[LC-ωPBE-D3(BJ)/SMD//B3LYP-D4] the aqueous oxidation of the Ge-H bond of GeH2(SiH3)-H (a cluster model of SiGe) by peracetic acid, 3 further explicit waters, etchant at 1 mol/L, one-step oxidation (remark: this method missed its lab check; the change with temperature is unreliable; B3LYP-D4 and ωB97M-V disagree, so the saddle may be misplaced; ωB97M-V's barriers for Ge and SiGe are far above those from measured etch rates): log10 of the Eyring rate per bond in s⁻¹ (80 °C, 1 mol/L of etchant) = -11.2
[r2SCAN-D4/SMD//B3LYP-D4] aqueous cleavage of the Si-Si bond of SiH2(OH)-SiH2CH3 (a cluster model of carbon-doped silicon) by F⁻, associative pathway, 3 additional explicit waters, etchant concentration 1 mol/L (remark: this method missed its lab check; the change with temperature is unreliable): log10 of the Eyring rate per bond in s⁻¹ (80 °C, 1 mol/L of etchant) = -0.7
[r2SCAN-D4/SMD//B3LYP-D4] Si–O bond cleavage in Si(OSiH3)2F-OSiH3 (SiO2 cluster model) by HF2⁻ and NH4⁺ in aqueous solution, 1 M pre-complexed etchant, +3 explicit H2O, associative route (remark: this method missed its lab check; the change with temperature is unreliable): log10 of the Eyring rate per bond in s⁻¹ (80 °C, 1 mol/L of preassociated etchant) = 3.4
[r2SCAN-D4/SMD//B3LYP-D4] aqueous In–Sb oxidation reaction between H2O2 and the In(OH)2(H2O)–SbH2 molecular cluster model of InSb, multistep oxidation in 1 M etchant with 3 extra explicit solvent waters (remark: this method missed its lab check; the change with temperature is unreliable; the metal has fewer neighbors than in many solids, so may react far more easily than its film; the metal may hold too few waters; ωB97M-V's barriers on metals are below measured ones): log10 of the Eyring rate per bond in s⁻¹ (80 °C, 1 mol/L of etchant) = 3.4
[ωB97M-V/C-PCM//B3LYP-D4] aqueous cleavage of the In-O bond of In(OH)2(H2O)-OGa(OH)2(H2O) (a cluster model of an oxide of In, Ga, Zn or Sn, such as IGZO or ITO) by F⁻, 3 additional explicit waters, etchant concentration 1 mol/L, via initial coordination of the entering group to the metal (remark: this method missed its lab check; the change with temperature is unreliable; the metal has fewer neighbors than in many solids, so may react far more easily than its film; the metal may hold too few waters; ωB97M-V's barriers on metals are below measured ones; forms with a further bridge, which can be much lower, were left out): log10 of the Eyring rate per bond in s⁻¹ (80 °C, 1 mol/L of etchant) = 7.7
[r2SCAN-D4/SMD//B3LYP-D4] silicon oxidation by aqueous H2O2 in the cluster approximation (Si-Si bond of Si(SiH3)2F-SiH3), multistep oxidation in 1 M etchant with 3 extra explicit solvent waters (remark: this method missed its lab check; the change with temperature is unreliable): log10 of the Eyring rate per bond in s⁻¹ (80 °C, 1 mol/L of etchant) = 5.3
[LC-ωPBE-D3(BJ)/SMD//B3LYP-D4] the aqueous cleavage of the Al-N bond of Al(OH)2(H2O)-NHAl(OH)2(H2O) (a cluster model of AlN) by HBr, 3 further explicit waters, etchant at 1 mol/L, its parts already together, direct path with no adduct (remark: this method missed its lab check; the change with temperature is unreliable; the metal has fewer neighbors than in many solids, so may react far more easily than its film; the metal may hold too few waters; ωB97M-V's barriers on metals are below measured ones; forms with a further bridge, which can be much lower, were left out): log10 of the Eyring rate per bond in s⁻¹ (80 °C, 1 mol/L of preassociated etchant) = 2.9
[r2SCAN-D4/SMD//B3LYP-D4] Si–H bond scission by HF2⁻(aq) in the Si(OSiH3)2(SiH3)–H cluster representing the native oxide of Si, associative pathway, 3 additional explicit waters, etchant concentration 1 mol/L (remark: this method missed its lab check; the change with temperature is unreliable; a lower path may exist): log10 of the Eyring rate per bond in s⁻¹ (80 °C, 1 mol/L of etchant) = -3.4
[LC-ωPBE-D3(BJ)/SMD//B3LYP-D4] F⁻-induced Si–O bond scission in the SiO2 model cluster SiF3-OSi(OH)F2 in water, associative pathway, 3 additional explicit waters, etchant concentration 1 mol/L (remark: this method missed its lab check; the change with temperature is unreliable): log10 of the Eyring rate per bond in s⁻¹ (80 °C, 1 mol/L of etchant) = 6.1
[ωB97M-V/C-PCM//B3LYP-D4] Si–C bond cleavage by HF in the low-k organosilicate cluster model Si(OH)F2-CH3 in aqueous solution, associative pathway, 3 additional explicit waters, etchant concentration 1 mol/L (remark: this method missed its lab check; the change with temperature is unreliable): log10 of the Eyring rate per bond in s⁻¹ (80 °C, 1 mol/L of etchant) = -11.5
[r2SCAN-D4/SMD//B3LYP-D4] aqueous cleavage of the Si-O bond of Si(OH)3-OH by HF with acetic acid, 1 M pre-complexed etchant, +3 explicit H2O, associative route (remark: this method missed its lab check; the change with temperature is unreliable): log10 of the Eyring rate per bond in s⁻¹ (80 °C, 1 mol/L of preassociated etchant) = 5.5
[LC-ωPBE-D3(BJ)/SMD//B3LYP-D4] the aqueous cleavage of the Zn-O bond of Zn(OH)(H2O)2-OZn(OH)(H2O)2 (a cluster model of an oxide of In, Ga, Zn or Sn, such as IGZO or ITO) by water, 3 further explicit waters, in pure water, hydrolysis (remark: this method missed its lab check; the change with temperature is unreliable; the metal has fewer neighbors than in many solids, so may react far more easily than its film; the metal may hold too few waters; ωB97M-V's barriers on metals are below measured ones; forms with a further bridge, which can be much lower, were left out): log10 of the Eyring rate per bond in s⁻¹ (80 °C, in pure water) = 7.1, log10 of the Eyring rate per bond in s⁻¹ (160 °C, in pure water) = 6.5